Calculated properties

Within ωB97X-D3(BJ), the pre-reaction complex of the gas-phase ligand exchange InH2Cl + AlH3 → InH3 + AlH2Cl (calculated as a singlet) is found to have a r(In–Cl) of the scissile bond of 2.32 Å, a Mayer bond order of the In–Cl bond broken in the reaction of 0.97, a r(Al–H) of the scissile bond of 1.75 Å, a Mayer bond order of the Al–H bond broken in the reaction of 0.53, a r_In–H (bond formed during the reaction) of 1.91 Å and a bond order (Mayer) of the In–H bond formed on going from reactants to products of 0.41.